First-principles data

formula  space group  system  method  result
Ag6Zn2Si  P-62m  -  DFT (r2SCAN)  shear modulus 37 GPa; elastic modulus (E) 100 GPa
KBa3Bi4O12  P-42m  -  r2SCAN+rVV10  ρ 7.71 g/cc; E_hull (compound itself excluded from the hull) 0 meV/atom; cohesive energy (E_coh) 4.50 eV/atom; DOS(E_F) 0.12 per eV per atom
Li2Si  Pnma  -  DFT (r2SCAN)  net magnetic moment μ 0.00 μB per atom
Sr2CdSb2  Cmc21  -  r2SCAN+rVV10  bulk modulus K 35 GPa
LiTiOF3  P21  -  r2SCANh, of the electrons alone, at long wavelengths  birefringence 0.245; real part of the refractive index 1.724
Hg5Al2Te8  I-4m2  -  Meep, on r2SCAN with the gap of HSE06  extinction ratio of the wire grid at 248 nm 36.2 dB; WGP transmittance at 248 nm 44 %
SrPtAg4  P-6m2  start: r²SCAN  G₀W₀@r2SCAN  excited-electron lifetime at 2 eV from one-shot GW 6.9 fs; inelastic mean free path of electrons at 2 eV from one-shot GW 4.7 nm; G0W0 hole lifetime at 2 eV 16.3 fs; hot-hole inelastic mean free path λ_h at 2 eV from one-shot GW 2.5 nm; inelastic mean free path of electrons at 5 eV from one-shot GW 1.1 nm
SrP3  C2/m  -  HSE06 with spin-orbit coupling  signed inversion gap at the HSE06 level (positive if normal, negative if inverted) 0.31 eV; HSE06+SOC band gap 0.31 eV; HSE06 topological band gap 0.00 eV
BaOs4Si4  I4/m  -  DFT (r2SCAN)  net magnetic moment μ 0.00 μB per atom
Ca2AlSbO6  P21/c  (11-3) surface  DFT (r2SCAN)  surface energy 1.60 J/m^2
V2W3O12  Pbcn  -  r2SCAN+U  mean atomic volume 16.8 Å3/atom
BaGe2O5  Cmce  -  TASK  calculated direct–fundamental bandgap difference (TASK) 0.00 eV
Cs2CdGeTe4  I-42m  -  hybrid DFT (HSE06)  calculated E_gap 1.42 eV
Ca2LaLuGe2O9  P21/c  temperature: 300  Boltzmann equation in PET-MAD, on a structure that the potential relaxed and DFT didn't  mean LTC at 300 K (phonon Boltzmann equation, machine-learned force field) 1.74 W/m·K; MLIP-BTE lattice thermal conductivity κ_L in the best-conducting direction at 300 K 2.10 W/m·K; lattice contribution to the thermal conductivity at 300 K, minimized over direction (Boltzmann equation, ML interatomic potential) 1.50 W/m·K; κ_L,max/κ_L,min at 300 K (MLIP, BTE) 1.41; mean lattice contribution to the thermal conductivity at 300 K with all elements monoisotopic (Boltzmann equation, machine-learnt potential) 1.74 W/m·K; average phonon linewidth as a percentage of frequency at 300 K from a BTE calculation with a machine learning potential (MLP) 3.71 %
tin monophosphide  I4mm  -  DFT (r2SCAN)  heat of formation -0.01 eV/atom
HfZrCu  P4/nmm  (100) facet  DFT (r2SCAN)  surface energy 2.12 J/m^2
LiTi4O5  I4/m  -  DFT (r2SCAN)  ρ 5.03 g/cc; E_hull (compound itself excluded from the hull) 99 meV/atom; cohesive energy (E_coh) 6.18 eV/atom; DOS(E_F) 0.31 per eV per atom
ScOsGe  P-62m  -  DFT (r2SCAN)  shear modulus 100 GPa; elastic modulus (E) 253 GPa
PbBi4Ta2O11Te  Pmc21  (100) facet  DFT (r2SCAN)  surface energy 0.41 J/m^2
Ca2OBr2  Pnma  -  hybrid DFT (HSE06)  calculated minimum direct energy gap 5.26 eV
ordered Cs0.5Rb0.5IrTaO6  Imm2  (010) facet  DFT (r2SCAN)  surface energy 0.88 J/m^2
RhTaO4  I41md  -  DFT (r2SCAN)  bulk modulus K 249 GPa
ordered Ba0.5Ca0.5CdSnP2  R3m  (11-20) facet  DFT (r2SCAN)  surface energy 0.59 J/m^2
Ga4BiSb3  Pmn21  (110) facet  DFT (r2SCAN)  surface energy 0.44 J/m^2
Al3SiCN3  P3m1  -  DFT (r2SCAN)  heat of formation -1.27 eV/atom
Ti4Mo3  R-3  -  DFT (r2SCAN)  spin polarization of the current (negative for minority spin) 0.00 %; minimum plasma frequency over all directions 2.63 eV; largest plasma energy ħω_p along any direction 3.28 eV; resistivity–mean free path product 13.6 10⁻¹⁶ Ω m²; minimum ρλ over the transport axes 12.5 10⁻¹⁶ Ω m²; ρ_0λ along the worst transport axis 16.5 10⁻¹⁶ Ω m²
NaGeN  P63mc  (11-20) surface  DFT (r2SCAN)  E_vac − E_VBM 3.12 eV
cuprous telluride  Pmmn  -  DFT (r2SCAN)  bulk modulus K 46 GPa
PaTa2B3O12  C2/c  -  hybrid DFT (HSE06)  calculated minimum direct energy gap 4.13 eV
Ba3ZrSnO6  R-3c  -  r2SCAN with independent particles and HSE06's gap  spread of the absorption onset energy E_onset between polarisations 1.34 eV; independent-particle electronic dielectric constant 4.74; photovoltaic efficiency limit for an absorber thickness of 500 nm 16.4 %; optical absorption coefficient α at 589 nm 0.00 per μm
Ba8In8O19  Cm  -  DFT (r2SCAN)  r2SCAN-BTE phonon thermal conductivity at 300 K, maximised over all directions 2.16 W/m·K
ditantalum silicide  I4/mcm  -  DFT-PBEsol  net magnetic moment μ 0.00 μB per atom